DFT results

| Crystal | Space group | Method | ρ [g/cm³] | Formation energy with respect to competing phases [meV per atom] | Crystal binding energy relative to isolated atoms [eV per atom] | DOS at the Fermi level [per eV per atom] |
|---|---|---|---|---|---|---|
| MnN4NiTi2 | P3m1 | r2SCAN | 5.31 | 129 | 5.57 | 0.11 |
| BScW4 | Cmcm | r2SCAN | 14.29 | 55 | 7.19 | 0.37 |